First-principles data

W on Ga's site with added H near the interface of amorphous Al2O3 on β-Ga2O3(-201) (interface 1, 0.3 Å deep in β-Ga₂O₃) was studied in TASK (remark: one site in one model; a metastable level in HSE06; the passivant doesn't stay bonded at the defect; not checked against measurements), where its (+3/+2) charge transition level above the VBM of β-Ga₂O₃ equals 2.84 eV and its (+2/+1) charge transition level above the VBM of β-Ga₂O₃ equals 2.08 eV.
gaseous CH2ClCH2Cl (name: 1,2-dichloroethane) was studied in binary-encounter-Bethe (BEB) theory on G0W0 levels//ωB97X-D3(BJ) (remark: not checked against measurements), where its electron-impact TICS at 100 eV equals 11.7 Å², its electron-impact TICS at 200 eV equals 9.13 Å², its electron-impact TICS at 500 eV equals 5.26 Å² and its electron-impact TICS at 1000 eV equals 3.16 Å².
Within RPBE//r2SCAN+rVV10, the etch step (*N)2SiF2 + HCl(g) → (*N)SiClF2 + *NH (HCl breaking the Si-N back bond; once the site has reacted with 1 HF) on a-Si₃N₄ with 4.3 NH₂/nm² and 4.3 NH/nm² (at the Si atom initially bonded to two F (1.59, 1.60 Å) and two N (1.71, 1.73 Å), 1.71 Å bond cleaved, 1.16 nm² surface cell) (remark: not checked against measurements; a proton is already shared or passed in the adsorbed state; one patch of a glass that a learned potential made; one site of one small amorphous model; the surface is metastable, as it has a lower form) is found to have an energy of adsorption before reaction (negative = favourable) of -0.39 eV.
The reaction Si-C + HBr → Si-Br + H-C of one molecule with one Si-C bond in hydrogenated amorphous silicon carbide (SiC:H) with 42% H (modelled as Si40C44H60) (at one 1.92 Å bond picked as typical, with the attacked Si bonded to 4 C, and the leaving C to 2 H and 2 Si at angles of 103°, 109° and 120° to the bond) was studied in PBE0-D3(BJ) on r2SCAN+rVV10 geometries (remark: the same calculation in r2SCAN+rVV10 missed its lab check on reaction energies; the glass is a bond-switching model), where its ΔE_r with respect to the isolated gas molecule and the empty glass host (exothermic if < 0) equals 1.88 eV.
Al-site Ag at the [11̄0] symmetric tilt Σ3 (111) grain boundary in CsCl-type RuAl (optimal segregation site, A = 0.62 nm² per solute atom) was studied in r2SCAN, where its closest Ag-Ru separation at the solute atom equals 2.72 Å, its closest Ag-Al separation at the solute atom equals 3.12 Å, its Bader charge of the silver solute equals -0.11 e, its μ_Hirshfeld(Ag solute) equals 0.00 Bohr magnetons and its V_Vor(Ag solute) equals 16.4 Å3.
Within r2SCAN, ordered Sc-for-Ga substitution (1 per 6 Ga sites) in GaN [P6₃mc] (wurtzite, charge-neutral Ga₅ScN₆ supercell, space group P31m, (101̄0)[1̄21̄0] shear, other stress components relaxed) is found to have a true stress in shear at 1.4% strain of 1.25 GPa, a true stress in shear at 3.5% strain of 3.07 GPa, a true stress in shear at 7% strain of 5.96 GPa, a true stress in shear at 10.5% strain of 8.59 GPa, a true stress in shear at 14% strain of 10.9 GPa and a true stress in shear at 17.5% strain of 12.6 GPa.
An ordered monolayer of the phosphonic acid C11H23O3P (R-PO(OH)2 → RPO3H* + ½ H2, R = undec-10-enyl) on pristine (110) facet of W (4.04 molecules/nm², 2 per cell) was studied in optB88-vdW on rev-vdW-DF2 geometries (remark: not checked against measurements; noisy by about 0.05 eV), where its work function of the bare surface equals 5.07 eV.
The complex formed by a B substitutional on Si and a B substitutional on Si in sinoite (Si₂N₂O) (charge -1, spin 1/2, about C1 symmetry, nucleus: N with 2 B at 1.68 to 1.69 Å and 1 Si at 1.79 Å, with the most spin) was studied in DD-PBE0 on HSE06 geometries, where its a_iso(¹⁴N) equals 37.2 MHz, its ¹⁴N anisotropic hyperfine constant b (A∥ = a + 2b) equals 41.4 MHz, its C_Q(¹⁴N) equals 4.14 MHz and its spin density integrated over the atom's Voronoi cell equals 0.876 electrons.
Within LAK on r2SCAN geometries, AlN (P63mc) with C on 6.25% of the Al sites (3.0×10²¹ cm⁻³) (periodic array of neutral dopants, at the undoped r2SCAN lattice, site symmetry m, no spin-orbit coupling) (remark: not checked against measurements) is found to have a doping-induced shift of the lowest level of the split valence band edge (majority spin) of -0.048 eV, a majority-spin spectral weight of the lowest VBM sublevel of 70 %, a shift of the second-lowest majority-spin VBM-derived level upon doping of 0.637 eV and a spectral weight of the second-lowest-energy component of the split valence band maximum in the majority-spin channel of 12 %.
A Ga atom (bonded to 4 O; 2.55 Å from the defect) at interstitial H (charge -1; as H on metal; nearest metals Ga at 1.6 Å, Ga at 2.5 Å, Ga at 2.9 Å, Ga at 3.0 Å and Ga at 3.2 Å) in amorphous Ga-Zn-O with Ga:Zn = 2:1 was studied in LAK on r2SCAN geometries (remark: such values missed their lab check; a learned potential made the glass; usually not the lowest form at this charge), where its ⁷¹Ga quadrupolar coupling constant C_Q equals -17.7 MHz.
The complex formed by an O vacancy defect and a N substitutional on O in rock salt MgO (at the energy minimum of the migration path) was studied in PBEsol (remark: a rival form or path lies close; not checked against measurements), where its relaxation volume for q = -1, E_F at the VBM equals 7.0 Å3 and its relaxation volume (charge state -1, electron reservoir at the CBM) equals -2.8 Å3.
Within optB88-vdW//rev-vdW-DF2, CH3CH2OH adsorbed on Rh(111) precovered with 1.9 (EtCp) per nm² (1.57 nm² cell) (remark: the same calculation in rev-vdW-DF2 missed its lab check on clean surfaces) is found to have an adsorption energy (negative values indicate binding) of -0.67 eV.
a shorted capacitor of wurtzite Al0.67Sc0.33N (0001) between Al(111) electrodes (8 cation planes thick, ordered alloy with zigzag chains of the rarer cation, fcc Al strained to fit the film, abrupt single-domain model, polarized from bottom to top, with one N vacancy in the outermost layer at the top interface, one per 55 Å², neutral cell) was studied in RPBE on r2SCAN+rVV10 geometries (remark: not checked against measurements; an electrode reconstructed), where its vacancy creation energy referred to N₂ at 0 K, with no correction equals 3.02 eV.
An O atom (bonded to 2 In, 1 Ga and 1 Zn; 3.40 Å from the defect) at interstitial H (charge +1; as a hydroxyl; nearest metals Zn at 2.4 Å, Zn at 2.5 Å, Zn at 2.5 Å, In at 2.6 Å and In at 2.7 Å) in amorphous In-Ga-Zn oxide (In:Ga:Zn = 5:1:3) was studied in r2SCAN (remark: not checked against measurements; a learned potential made the glass; the structure isn't a minimum in HSE06; includes a lasting rearrangement of the glass; without the cell's charged background, about 0.2 eV higher per unit of positive charge; with the core hole its sign may differ), where its initial-state contribution to the O 1s binding energy shift from the average over O atoms in the defect-free film equals 0.35 eV and its change in the atom's initial-state O 1s binding energy on introducing the defect equals 0.07 eV.
solid Hf(C11H23N2)(C5Me5)(Me)2 (C11H23N2 has SMILES CCN=C([N-]C(C)(C)C)C(C)(C)C) (molecular crystal, P21/c, Z = 4 per primitive cell, hypothetical packing taken from the Zr analogue, ordered model of a disordered structure) was studied in PBE0-D4//rev-vdW-DF2 (remark: the same calculation in rev-vdW-DF2 missed its lab check on differences between like compounds), where its magnitude of the static lattice energy (vibrations neglected) equals 108.0 kJ/mol, its subl. enthalpy (298 K, ΔE_static − 2RT approximation) equals 103.0 kJ/mol and its van der Waals (D4) contribution to the static-lattice sublimation energy equals 125.1 kJ/mol.
The recoil ejection of S from the surface of reconstructed bare monoclinic HfO₂(001) with O then replaced by S at 11.4 per nm² (sulfur at a depth of 1.84 Å from the slab's highest atom, attached through 6 S–Hf bonds, recoiling perpendicularly outward, 0 K, 1.06 nm² cell) was studied in r2SCAN molecular dynamics (remark: not checked against measurements; it passes close to another atom), where its minimum recoil kinetic energy needed to escape the surface equals 9.83 eV and its threshold recoil energy as a multiple of the removal energy without relaxation equals 1.48.
Within LDA, wurtzite AlN with O on 6.25% of the anion sites and compensating vacancies on 2.08% of the cation sites ((0001) film at +3% biaxial strain, Al47N45O3 cell, uniform polarization reversal through the layered hexagonal structure) (remark: not checked against measurements) is found to have a polarization reversal barrier of 163.1 meV per formula unit and a reaction energy of polarization switching, E_final − E_initial, without dopant rearrangement of 0.0 meV per formula unit.
Within ωB97X-D3(BJ), the gas-phase ligand exchange ScCp2Cl + AlH3 → ScHCpCl + AlH2Cp is found to have a length of the newly formed Sc–H bond in the first product of 1.81 Å, a first-product Mayer bond order for the newly created Sc–H bond of 0.96, a Sc Hirshfeld charge (first product) of 0.53 e, a r(Al–C) for the bond formed in the second product of 2.23 Å, a MBO(Al–C) for the new bond in the second product of 1.88 and a Hirshfeld (stockholder) charge on the second product's Al atom of 0.40 e.
Within LAK on r2SCAN geometries, an O atom (bonded to 2 Ga and 1 Zn; 3.83 Å from the defect) at interstitial H (charge -1; as H on metal; nearest metals Zn at 1.6 Å, Zn at 1.8 Å, Zn at 2.6 Å, Ga at 2.9 Å and Ga at 3.4 Å) in amorphous 1:3:6 indium-gallium-zinc oxide (remark: such values missed their lab check; a learned potential made the glass; usually not the lowest form at this charge; includes a lasting rearrangement of the glass) is found to have a ¹⁷O C_Q of 5.61 MHz.
the reaction Ru(EtCp)(dmpd)* → Ru(CH3C(CH2)CHC(CH2)CH2)(EtCp)* + H* on Ru(10-15) precovered with 1.2 dmpd per nm² (1.69 nm² cell, dmpd: 2,4-dimethylpentadienyl) was studied in r2SCAN+rVV10//rev-vdW-DF2 (remark: the same calculation in rev-vdW-DF2 missed its lab check on clean surfaces' barriers), where its intrinsic activation energy of the surface step, from the adsorbed reactant equals 0.60 eV and its transition-state energy relative to the gas-phase reactant equals -2.09 eV.
Within RPBE//r2SCAN+rVV10, the reaction HF(g) → HF(surface, split or whole) on reconstructed fluorinated wurtzite ZnO(101̄0) surface bearing F, after adsorption of 0.7 HF molecules per nm² (in-plane supercell area: 1.34 nm2) (remark: not checked against measurements; a rebuilt layer, which a real surface needn't reach) is found to have an integral reaction energy at this coverage, averaged from zero coverage of -0.26 eV.
the reactant complex (RC) for the abstraction Ga(C₂H₅)₃(g) + NH₂(g) → Ga(CH₃CH)(C₂H₅)₂(g) + NH₃(g) (calculated as a doublet) was studied in PW6B95-D3(BJ)//ωB97X-D3(BJ) (remark: not checked against measurements), where its H − H(separated reactants) at 298 K equals -123.5 kJ/mol.
Within HSE06-D3(BJ)//r2SCAN+rVV10, the reaction Zn* + 2 F* + 2 SiBr4(g) → ZnBr2(g) + 2 SiFBr3(g) at the added Zn atom (originally bonded to 5 F) on ZnF₂(110) + 1 ZnF₂ unit (in-plane supercell area: 1.65 nm2) (remark: r2SCAN+rVV10 missed its lab check on which materials etch) is found to have an energy change of the overall reaction per etched atom of -0.48 eV.
near-interfacial oxygen vacancy in the HfO₂/Ge(001) system (2.4 Å into the amorphous HfO2 from interface 1, the upper (001) face of Ge against HfO2, total charge +1, reaction: H in the O vacancy → the vacancy + H on a nearby anion) was studied in HISS + transition-state theory with a kT/h prefactor (remark: one path at one site in one model; more than one step, with one saddle converged; a lower spin state wasn't relaxed; not checked against measurements), where its log10 of the forward rate constant (s⁻¹) from the ZPE-corrected barrier at 125 °C equals -20.0 and its log10 of the forward rate constant (s⁻¹) from the ZPE-corrected barrier at 400 °C equals -6.3.
Within PBEsol on HSE06 geometries, the complex formed by a Hf substitutional on Al and a Hf substitutional on Al in θ-Al₂O₃ [C2/m] (charge +1, spin 1/2, on the Al site with 6 O at a mean 1.93 Å and the Al site with 6 O at a mean 1.93 Å, about Cs symmetry, nucleus: Al with 6 O at 1.84 to 2.01 Å, 3.01 Å from the atom with the most spin, mean of 2 alike) (remark: the isotropic part lacks core polarization) is found to have a ²⁷Al Fermi contact coupling A_iso of 15.6 MHz and an axial part b of the aluminum-27 hyperfine interaction (A∥ = A_iso + 2b) of 0.58 MHz.
A Zn atom (bonded to 4 O; to 5 O without the defect; 3.90 Å from the defect) at an O vacancy (charge +2; the missing O was bonded to 2 In and 1 Zn; nearest metals In at 2.4 Å, In at 2.4 Å, Zn at 2.7 Å, Zn at 3.0 Å and Zn at 3.4 Å) in amorphous In-Zn-O with In:Zn = 1:3 was studied in HSE06 on r2SCAN geometries (remark: such values missed their lab check; a learned potential made the glass), where its ⁶⁷Zn C_Q equals -15.0 MHz.
Within LAK on r2SCAN geometries, an O atom (bonded to 1 In and 2 Ga; 2.78 Å from the defect) at an O vacancy (charge +2; the missing O was bonded to 3 Ga; nearest metals Ga at 2.2 Å, Ga at 2.5 Å, Ga at 2.6 Å, Ga at 2.8 Å and Ga at 3.1 Å) in amorphous In-Ga-O with In:Ga = 2:1 (remark: such values missed their lab check; a learned potential made the glass; the structure isn't a minimum in HSE06) is found to have a ¹⁷O C_Q of 6.03 MHz.
the gas-phase ligand exchange Ni(acac)2 + AlH(CH3)2 → NiH(acac) + Al(acac)(CH3)2 (acac: acetylacetonate) was studied in ωB97X-D3(BJ) (remark: a ground state's spin is unsure), where its relative entropy of the step-2-of-2 transition state with respect to the separated reactants at 298 K and 1 bar, triplet pathway equals -209.3 J/(mol K) and its ZPE(TS) − ZPE(reactants), triplet path, step 2 of 2, reactants at infinite separation equals 10.8 kJ/mol.
Se_N-doped cubic BN (F-43m) at 3.12% N-site occupancy (2.7×10^21 cm^-3) (periodic neutral impurities, r2SCAN lattice of the undoped host, spin-orbit coupling neglected) was studied in r2SCAN (remark: the same calculation in HSE06 missed its lab check), where its electron optical mass equals 0.450 m0 and its Drude plasma frequency equals 2.85 eV.
a vacuum-separated ZrO₂ (001) slab containing 6 cation planes and constructed from the antipolar orthorhombic structure (space group Pbca) (indexed on a 10.1 × 5.3 × 5.1 Å cell, bare, doped with 2 N for O and 1 O vacancy per 53 Å² cell, dopants in the second cation layer) was studied in one-shot HSE06 on r2SCAN+rVV10 orbitals and geometries (remark: the same calculation in r2SCAN+rVV10 missed its lab check; includes a lasting rearrangement of the host; includes a move of the O vacancy to the surface; the doped film is only metastable with the dopants in the middle; includes a rearrangement of a face with the dopants in the middle), where its dopant segregation energy with respect to the film centre (negative if favourable) equals -0.406 eV per N.
Within r2SCAN, a Ga atom (bonded to 4 O; 3.25 Å from the defect) at an O vacancy (charge +2; the missing O was bonded to 2 In and 2 Ga; nearest metals Ga at 2.3 Å, In at 2.4 Å, Ga at 2.4 Å, In at 2.4 Å and Ga at 3.3 Å) in amorphous In-Ga-O with In:Ga = 1:2 (remark: not checked against measurements; a learned potential made the glass; without the cell's charged background, about 0.2 eV higher per unit of positive charge; with the core hole its sign may differ) is found to have an initial-state contribution to the Ga 1s binding energy shift from the average over Ga atoms in the defect-free film of 0.00 eV and a change in the atom's initial-state Ga 1s binding energy on introducing the defect of 0.09 eV.
P in an interstitial position in ZrN [Fm3̄m] (kick-out geometry (lowest energy), P in the N site with the ejected N nearby, 1 N neighbours of P, host N moved off lattice positions, P source PH₃, by-product H₂) was studied in PBEsol on rescaled r2SCAN geometries (remark: not checked against measurements), where its heat of solution without zero-point correction equals 5.77 eV and its heat of solution with the ZPE correction calculated in r2SCAN equals 5.63 eV.